DFT results

[DFT (r2SCAN)] PtPdGeSi in Pmn21, on the lattice of PtNiGeSi: mean distance to the nearest neighbour = 2.404 Å, mean distance from the Pd site to its 10 nearest neighbours = 2.626 Å
[DFT (r2SCAN)] InGa5B2Sb8 in R3m: volume = 26.9 Å³/atom
[optB88-vdW] NbZn in P4/mmm: resistivity times mean free path, ρλ (in the basal plane) = 7.699 10⁻¹⁶ Ω m², resistivity times mean free path, ρλ (along c) = 21.44 10⁻¹⁶ Ω m²
[AM05] Ga4NP2As in P-4m2: volume = 18.2 Å³/atom
[DFT (r2SCAN)] trigonal Rb₃ClI₂ in No. 164: lowest optical phonon at the zone centre (negative if imaginary) = 40.43 cm⁻¹
[hybrid DFT (HSE06)] tetragonal ordered Mg₀.₅Hg₀.₂₅Zn₀.₂₅Se in No. 121: computed smallest direct gap = 2.085 eV
[DFT (r2SCAN)] cubic Pt-Pd compound Pt₇Pd in No. 225: phonon-limited resistivity at 300 K = 11.4 μΩ cm
[hybrid DFT (HSE06)] tetragonal Ni-Cu compound NiCu₄ in No. 87, +2.4% equibiaxial strain in (001), other strain components zero: density of states within about 0.2 eV of the Fermi level = 0.298 states/eV per atom, energy relative to the unstrained cell = 11.80 meV/atom, mean in-plane stress, positive in tension = 6.424 GPa